{"compound": "amorphous InGaZnO4 of low density (5.53 g/cm³)", "system": "Zn atom (bonded to 3 O; to 4 O without the defect; 3.08 Å from the defect) at interstitial H (charge +1; as a hydroxyl; nearest metals Ga at 2.5 Å, In at 2.7 Å, In at 2.7 Å, In at 2.8 Å and Zn at 3.1 Å)", "method": "LAK on r2SCAN geometries", "remark": "such values missed their lab check; a learned potential made the glass", "quadrupole coupling C_Q of ⁶⁷Zn [MHz]": 50.1}
{"compound": "W(110) with 8.0 O per nm² on its terrace", "system": "etch step *WO + *O → WO2(g) (the W is an adatom, and takes O from the terrace), 1.13 nm² cell", "method": "r2SCAN+rVV10", "Bader charge of the reacting O atom at the transition state [e]": -1.16}
{"compound": "m-HfO2", "system": "nickel incorporated on the hafnium sublattice, charge +1, spin 1/2, about C1 symmetry, nucleus: O with 1 Ni at 1.85 Å and 2 Hf at 2.10 to 2.14 Å, 2.55 Å from the atom with the most spin", "method": "HSE06", "remark": "a lower, rearranged state exists; the ground state is unsure", "principal ¹⁷O hyperfine value (smallest in size) [MHz]": -0.57, "principal ¹⁷O hyperfine value (middle in size) [MHz]": -1.54, "principal ¹⁷O hyperfine value (largest in size) [MHz]": -23.0, "core-polarization part of the isotropic ¹⁷O hyperfine coupling [MHz]": 5.50}
{"compound": "SiH2 adsorbed on the Ni/Si-terminated NiSi(111) surface", "method": "rev-vdW-DF2", "shortest bond from adsorbate Si to surface Si [Å]": 2.37, "Si-H bond length within the adsorbate [Å]": 1.50}
{"compound": "one antimony atom incorporated on the aluminum sublattice of NiAl at 4.2 Å below the Al/Ni-terminated (110) face", "method": "BEEF-vdW on rescaled rev-vdW-DF2 geometries", "remark": "the same calculation in rev-vdW-DF2 missed its lab check on pure metals", "substitution energy (Sb taken from gaseous SbH3 minus 3/2 H2, Al returned to solid Al) [eV]": 0.76}
{"compound": "one added water molecule (whole or as two hydroxyls) in amorphous In-Ga oxide (In:Ga = 1:2)", "system": "at a site beside a void where it rests at charge 0 as two hydroxyls, with O bonded to Ga at 1.85 Å, Ga at 2.02 Å, and O bonded to Ga at 1.84 Å, Ga at 1.87 Å, Fermi level at the conduction band minimum, against water vapour", "method": "r2SCAN", "remark": "a learned potential made the glass; not checked against measurements, and a related check on crystals missed; without dispersion; one site in one model", "formation energy (charge 0) [eV]": -1.87}
{"compound": "beta-Ga2O3", "system": "complex formed by a missing gallium atom and titanium incorporated on the gallium sublattice, in the energetically most favorable arrangement on its migration route", "method": "r2SCAN", "remark": "not checked against measurements", "lowest principal value of the elastic dipole (positive if it expands the crystal) (charge -2, Fermi level at the valence band top) [eV]": -7.5, "middle principal value of the elastic dipole (positive if it expands the crystal) (charge -2, Fermi level at the valence band top) [eV]": 5.2, "highest principal value of the elastic dipole (positive if it expands the crystal) (charge -2, Fermi level at the valence band top) [eV]": 9.6}
{"compound": "CaAl2Ge2", "space_group": "P-3m1", "system": "r2SCAN structure", "method": "HSE06", "remark": "its Fermi surface is small, so slight doping could change this greatly", "mean Fermi velocity [×10⁵ m/s]": 3.33}
{"compound": "dissociation of adsorbed Ta(NH3)Br2 to adsorbed TaBr2 and NH3 on N-terminated ε-TaN(10-11)", "method": "harmonic transition-state theory on rev-vdW-DF2", "remark": "this method missed its lab check on barriers", "log10 of the forward rate constant in s⁻¹ (200 °C)": 6.0, "log10 of the forward rate constant in s⁻¹ (300 °C)": 7.0, "log10 of the forward rate constant in s⁻¹ (400 °C)": 7.8, "log10 of the backward rate constant in s⁻¹ (300 °C, per site at unit coverages)": 4.5}
{"compound": "h-BN", "system": "iron incorporated on the boron sublattice", "method": "DD-RSH-CAM", "distance from the Fe atom to its nearest neighbour, N (charge +1) [Å]": 1.82, "displacement of the Fe atom from the lattice site (charge +1) [Å]": 1.06, "distance from the Fe atom to its nearest neighbour, N (charge 0) [Å]": 1.83, "displacement of the Fe atom from the lattice site (charge 0) [Å]": 1.02, "distance from the Fe atom to its nearest neighbour, N (charge -1) [Å]": 1.89, "displacement of the Fe atom from the lattice site (charge -1) [Å]": 1.15}
{"compound": "Ru", "space_group": "P6_3/mmc, No. 194", "system": "atomic Cl adsorbate on the (0001)-oriented surface, non-reconstructed (01-19) vicinal with terraces of mean width 10.5 Å bounded alternately by A and B steps, Cl decorating the close-packed A step (square-faceted riser) at a line density of 1 per 8.1 Å, hcp hollow site with 2 step-edge and 1 terrace Ru neighbors", "method": "PBEsol", "height above the unrelaxed step edge [Å]": 1.79, "offset from the unrelaxed step edge towards the lower terrace [Å]": -0.60, "shortest Cl-Ru distance [Å]": 2.41}
{"compound": "gas-phase electron-impact dissociative ionization ZrI + e⁻ → I⁺ + Zr + 2e⁻", "method": "B2GP-PLYP-D3(BJ)//ωB97X-D3(BJ)", "remark": "not checked against measurements; includes a large, rough spin-orbit shift; a ground state's spin is unsure; an atom's spin-orbit lowering may be too small", "thermochemical threshold energy at 0 K [eV]": 13.59}
{"compound": "cubic Y2O3", "space_group": "Ia-3, No. 206", "system": "nitrogen incorporated on the oxygen sublattice, charge +2, spin 1/2, about C1 symmetry, nucleus: Y with 5 O at 2.17 to 2.28 Å and 1 N at 2.55 Å, 2.55 Å from the atom with the most spin, mean of 2 alike", "method": "DD-PBE0 on HSE06 geometries", "remark": "the isotropic part lacks core polarization", "isotropic ⁸⁹Y hyperfine coupling a [MHz]": -14.0, "axial ⁸⁹Y hyperfine coupling b (A∥ = a + 2b) [MHz]": -2.91}
{"compound": "Re at the Mo(110)/α-Al2O3(0001) coincidence interface with Al-terminated α-Al2O3", "system": "most favorable segregation site, 1 solute per 0.77 nm², supercell with 11:4 surface cells, rotation angle 7.1°, in-plane strains in Al2O3 of 2.4% and -3.9%", "method": "r2SCAN", "remark": "an idealized interface, with no sites tried inside the Al2O3", "shortest Re-Mo distance from the solute [Å]": 2.67, "shortest Re-Al distance from the solute [Å]": 2.86, "Bader charge of the Re solute [e]": -1.15, "Voronoi volume of the Re solute [Å³]": 16.9}
{"compound": "complex of a Zn vacancy and 2 added H near the a-HfO2/a-InGaZn4O7 interface", "system": "distance from interface 1 into the amorphous InGaZn4O7: 2.2 Å", "method": "HSE06", "remark": "one site in one model; includes a wider rearrangement of the stack; not checked against measurements", "binding energy (positive if bound) relative to 2 free H atoms (Fermi level at the CBM of amorphous InGaZn4O7) [eV]": 6.38}
{"compound": "gas-phase reaction Co(iPr-amd)2 → Co(iPr-amd)(CH3) + CH3CH(CH3)NCNCH(CH3)CH3", "system": "iPr-amd: N,N'-diisopropylacetamidinate", "method": "r2SCAN-D4//PBE0-D3(BJ)", "remark": "not checked against measurements", "reaction enthalpy at 298 K [kJ/mol]": 231.1}
{"compound": "hexafluoroacetylacetone (enol) adsorbed on α-quartz SiO2(0001) with 9.7 geminal silanols per nm²", "system": "not dissociated, surface concentration 0.70E14 cm-2", "method": "r2SCAN+rVV10", "net Bader charge on the adsorbate [e]": -0.01, "vacuum level shift on adsorption [eV]": -0.26}
{"compound": "sphalerite-type GaN with B occupying 4.17% of the cation sublattice", "system": "zero stress, one Ga46B2N48 special quasirandom structure (SQS)", "method": "r2SCAN+rVV10", "effective coordination number of Ga": 4.0, "mean bond length of Ga [Å]": 1.941, "effective coordination number of B": 4.0, "mean bond length of B [Å]": 1.652, "effective coordination number of N": 3.8, "mean bond length of N [Å]": 1.916}
{"compound": "Rh", "space_group": "Fm-3m, No. 225", "system": "Y_Rh at the unstable stacking fault along the 1/6[11-2] slip path on (111)", "method": "r2SCAN", "Bader charge of Y (on the site nearest the fault plane) [e]": 1.59, "distance from Y to its nearest atom (on the site nearest the fault plane) [Å]": 2.705, "Bader charge of Y (far from the fault) [e]": 1.58, "distance from Y to its nearest atom (far from the fault) [Å]": 2.744, "relaxation volume (far from the fault) [Å³]": 9.4}
{"compound": "reaction MoH2Cp2* → MoH2(Cp)* + (Cp)* on Mo(110) precovered with 11.4 H per nm²", "system": "A = 1.75 nm²", "method": "r2SCAN+rVV10//rev-vdW-DF2", "remark": "the same calculation in rev-vdW-DF2 missed its lab check on clean surfaces' barriers", "energy of the transition state relative to the gas-phase reactant [eV]": -3.75}
{"compound": "the reaction CHCC* → CH* + C2* on Cu(111)", "method": "optB88-vdW//rev-vdW-DF2", "remark": "not checked against measurements", "reaction energy (each species adsorbed separately) [eV]": 1.08}
{"compound": "4H-SiC", "system": "complex formed by fluorine incorporated on the carbon sublattice and boron incorporated on the silicon sublattice, polytype 4H, total charge Q = +2, local symmetry Cs", "method": "RPBE at r2SCAN's lattice", "mean distance from B to 3 C neighbours (for the defect's B) [Å]": 1.629, "mean distance from F to 2 Si neighbours (for the defect's F) [Å]": 1.992}
{"compound": "isolated S⁰–Ar⁰ atom pair", "system": "lowest potential curve found, separated-atom asymptote set to zero", "method": "scalar-relativistic ωB97M-V", "remark": "not checked against measurements", "interaction energy (1.6 Å apart) [eV]": 5.557, "interaction energy (1.8 Å apart) [eV]": 2.536, "interaction energy (2 Å apart) [eV]": 1.427, "interaction energy (2.2 Å apart) [eV]": 1.092, "interaction energy (2.4 Å apart) [eV]": 0.783, "interaction energy (2.6 Å apart) [eV]": 0.373}
{"compound": "amorphous Ga-Zn oxide (Ga:Zn = 5:1)", "system": "15 non-hydroxyl O atoms (those within 4 Å of the defect) at interstitial H (charge +1; as a hydroxyl; nearest metals Ga at 2.3 Å, Ga at 2.4 Å, Zn at 2.4 Å, Ga at 2.7 Å and Ga at 2.8 Å)", "method": "r2SCAN", "remark": "not checked against measurements; a learned potential made the glass; without the cell's charged background, about 0.2 eV higher per unit of positive charge", "mean initial-state O 1s binding-energy shift (relative to the same atoms without the defect) [eV]": -0.04}